formula & symmetry & theory & Wulff shape elongation & flatness of the minimum-surface-energy crystal shape & surface area fraction of the dominant form on the equilibrium crystal shape [%] & average surface energy of the equilibrium crystal shape [J m-2] & formation energy of a 5-nanometer particle [eV atom⁻¹] & sphericity of the Wulff shape \\
\hline
rhombohedral platinum sesquisulfide & R-3m & r2SCAN+D4 & 1 & 5.87 & 74 & 0.41 & -0.307 & 0.58 \\